Calculated properties

Formula; Space group; System; Method; Calculated smallest direct gap [eV]; Directionally averaged hole effective mass (harmonic mean) [m0]; Strain energy [meV per atom]; Average in-plane normal stress (+ tensile, − compressive) [GPa]
La3TiO4Cl5; Pnma, #62; -3% biaxial strain in the (100) plane; hybrid DFT (HSE06); 5.197; 0.902; 14.30; -4.036